First-principles data

Calculations on trigonal Y3Ag2Au [P-3m1] with r2SCAN meta-GGA yield a real part ε1 of the complex permittivity for 633 nm light of -3.9 and an ε2 at 633 nm of 6.0. Calculations on tetragonal SrPtN [P42/mmc] with r2SCAN meta-GGA yield a real part ε1 of the complex permittivity for 633 nm light of -0.17 and an ε2 at 633 nm of 2.9. Calculations on hexagonal Ti2RhPdGa2 [P-6m2] with r2SCAN meta-GGA yield a real part ε1 of the complex permittivity for 633 nm light of -5.2 and an ε2 at 633 nm of 22. Calculations on V2MoRh [P4/mmm] with r2SCAN meta-GGA yield a real part ε1 of the complex permittivity for 633 nm light of -9.1 and an ε2 at 633 nm of 37. Calculations on tetragonal osmium dioxide [P42/mnm] with r2SCAN meta-GGA yield a real part ε1 of the complex permittivity for 633 nm light of -8.3 and an ε2 at 633 nm of 4.0. With r2SCAN meta-GGA, we obtain for tetragonal Pr5B2C5 [P4/ncc] a real part ε1 of the complex permittivity for 633 nm light of 4.2 and an ε2 at 633 nm of 9.2. With r2SCAN meta-GGA, we obtain for cubic WMnRuGa [F-43m] a real part ε1 of the complex permittivity for 633 nm light of 38 and an ε2 at 633 nm of 34. Calculations on orthorhombic barium monosilicide [Cmcm] with r2SCAN meta-GGA yield a real part ε1 of the complex permittivity for 633 nm light of 12 and an ε2 at 633 nm of 9.1. With r2SCAN meta-GGA, we obtain for hexagonal Hf2CBi [P63/mmc] a real part ε1 of the complex permittivity for 633 nm light of -3.6 and an ε2 at 633 nm of 16. With r2SCAN meta-GGA, we obtain for La2Ni5Ir5 [Pmmm] a real part ε1 of the complex permittivity for 633 nm light of -9.7 and an ε2 at 633 nm of 30. Calculations on Sr2Ni3PtSb4 [P-4m2] with r2SCAN meta-GGA yield a real part ε1 of the complex permittivity for 633 nm light of -2.6 and an ε2 at 633 nm of 9.3. Calculations on RbK2SnSb3 [Cm] with r2SCAN+rVV10 yield a real part ε1 of the complex permittivity for 633 nm light of 12 and an ε2 at 633 nm of 5.6. With r2SCAN meta-GGA, we obtain for rhombohedral Pt4B [R-3m] a real part ε1 of the complex permittivity for 633 nm light of -12 and an ε2 at 633 nm of 15. With r2SCAN meta-GGA, we obtain for PdSnSb [F-43m] a real part ε1 of the complex permittivity for 633 nm light of -8.4 and an ε2 at 633 nm of 31. With r2SCAN meta-GGA, we obtain for orthorhombic Ta3Ru4Sn [Pmmm] a real part ε1 of the complex permittivity for 633 nm light of 18 and an ε2 at 633 nm of 24. With r2SCAN meta-GGA, we obtain for LaZn3Si2 [C2/m] a real part ε1 of the complex permittivity for 633 nm light of -0.88 and an ε2 at 633 nm of 26. Calculations on La6AgAl [I4/mmm] with r2SCAN meta-GGA yield a real part ε1 of the complex permittivity for 633 nm light of -14 and an ε2 at 633 nm of 26. Calculations on UCuAsN [P4/nmm] with r2SCAN meta-GGA yield a real part ε1 of the complex permittivity for 633 nm light of 2.7 and an ε2 at 633 nm of 25. With r2SCAN meta-GGA, we obtain for orthorhombic CaSc5Pt6 [Cmmm] a real part ε1 of the complex permittivity for 633 nm light of -6.3 and an ε2 at 633 nm of 8.6. With r2SCAN meta-GGA, we obtain for monoclinic ordered CaIrIn1.5Ga0.5 [Cm] a real part ε1 of the complex permittivity for 633 nm light of -2.8 and an ε2 at 633 nm of 16. Calculations on Pd9In2Bi [P4/mmm] with r2SCAN meta-GGA yield a real part ε1 of the complex permittivity for 633 nm light of -9.6 and an ε2 at 633 nm of 30. Calculations on tetragonal ordered YGa2.5Al0.5 [I4/mmm] with r2SCAN meta-GGA yield a real part ε1 of the complex permittivity for 633 nm light of -12 and an ε2 at 633 nm of 36. With r2SCAN meta-GGA, we obtain for orthorhombic Ti3NbRh4 [Pmma] a real part ε1 of the complex permittivity for 633 nm light of -2.1 and an ε2 at 633 nm of 24. Calculations on Ca2AgGa6Sn [P-4m2] with r2SCAN meta-GGA yield a real part ε1 of the complex permittivity for 633 nm light of 0.71 and an ε2 at 633 nm of 26.